compound; space group; case; method; remark; result
tetragonal Zr2RuHg; P4/mmm; with the lattice vectors of Zr2RuZn; revTPSS; -; "density of states N(E) averaged over approximately E_F ± 0.2 eV 0.704 states/eV per atom; mean Fermi speed 3.642 10⁵ m/s"
tetragonal W5Mo4; I4/mmm; -; DFT (PBEsol); -; volume 15.5 Å^3/atom
triclinic ordered Zn0.5Cd0.5SnP1.5As0.5; P1; (001) biaxial strain, ε = +2%; DFT (r2SCAN); -; "E_strain 5.499 meV/atom; average in-plane stress (tensile positive) 1.743 GPa"
orthorhombic Ga2Al2N3As; Cmm2; -; r2SCAN+D4; doubtful: the gap is so narrow that the bands may be crossed or inverted; theoretical minimum direct band gap 0.100 eV